Calculated properties

Within MACE-MPA-0 (machine-learned potential), CuBiO₂ (No. 99) is found to have a lowest optical phonon at the zone centre (negative if imaginary) of 110.8 cm⁻¹.
Within GGA-PBEsol, a sheet of InTe (on the lattice of InSe) is found to have a lowest optical phonon at the zone centre (negative if imaginary) of 30.24 cm⁻¹.
W₂MoSi₆ (No. 21) ((100)-plane biaxial strain: +1.6%) was studied in GGA-PBE, where its lowest optical phonon at the zone centre (negative if imaginary) equals 141.9 cm⁻¹.
Au₂PdSn (No. 225) was studied in MACE-MPA-0 (machine-learned potential), where its lowest optical phonon at the zone centre (negative if imaginary) equals 81.29 cm⁻¹.
Within MACE-MPA-0 (machine-learned potential), wurtzite Si₀.₅Ge₀.₅ ([0001] axis strained uniaxially by -3.6%) is found to have a lowest optical phonon at the zone centre (negative if imaginary) of 90.17 cm⁻¹.
Within GGA-PBEsol, TaBSi2 (P3m1) (on the lattice of TaBGe2) is found to have a lowest optical phonon at the zone centre (negative if imaginary) of 174.4 cm⁻¹.
ScAl₃C₃ (No. 194) ([0001] axis strained uniaxially by +1%) was studied in LDA, where its lowest optical phonon at the zone centre (negative if imaginary) equals 49.86 cm⁻¹.
Sr₂ZrSnO₆ (No. 87) was studied in rigid-ion Morse (force field), where its lowest optical phonon at the zone centre (negative if imaginary) equals -45.20 cm⁻¹.
Within PET-OMat-S (machine-learned potential), Os (P63/mmc) (-2% uniaxial strain along [11-20]) is found to have a lowest optical phonon at the zone centre (negative if imaginary) of 158.3 cm⁻¹.
Within GGA-PBEsol, MgCdZn₂S₄ (No. 156) ((0001)-plane biaxial strain: +2%) is found to have a lowest optical phonon at the zone centre (negative if imaginary) of 42.39 cm⁻¹.
Within GGA-PBEsol, RbLaS2 (R-3m) (-2.4% biaxial strain in the (10-10) plane) is found to have a lowest optical phonon at the zone centre (negative if imaginary) of 75.47 cm⁻¹, a mean electronic relative permittivity of 4.924 and a long-wavelength refractive index (mean over directions) of 2.219.
Within LDA, CdPbSe₂ (No. 123) is found to have a lowest optical phonon at the zone centre (negative if imaginary) of 36.05 cm⁻¹.
BaLa2FeO6 (R-3) was studied in PET-OMat-S (machine-learned potential), where its lowest optical phonon at the zone centre (negative if imaginary) equals 40.01 cm⁻¹.
Within GGA-PBEsol, LiFeP (No. 129) ([001] axis strained uniaxially by -3%) is found to have a lowest optical phonon at the zone centre (negative if imaginary) of 251.5 cm⁻¹.
Within GGA-PBE, SnMgSeTe (No. 156) is found to have a lowest optical phonon at the zone centre (negative if imaginary) of 50.09 cm⁻¹.
CoTiNiAl (No. 47) was studied in PET-OMat-S (machine-learned potential), where its lowest optical phonon at the zone centre (negative if imaginary) equals 136.7 cm⁻¹.